Calculated properties

Sr3Ga2O6 in I4/mmm, neutral O-site vacancy, Wyckoff position 8g (0, 0.5, 0.08), O-rich limit by r2SCAN meta-GGA => defect formation enthalpy ΔHf 4.68 eV
Cu5SnO4(BO3)2 in P21/c, neutral Cu-site vacancy, Cu-rich growth, Wyckoff site 2b at x = 0.5, y = 0, z = 0 by r2SCAN meta-GGA => defect formation enthalpy ΔHf 2.40 eV